DFT results

- Hf2ZrTiPd4Ge8 (space group No. 107): vdW-DF (remark: doubtful: it includes the strain energy of another functional's geometry) mixing enthalpy with respect to P4mm HfTiPd2Ge4 and P4mm HfZrPd2Ge4 3.766 meV per atom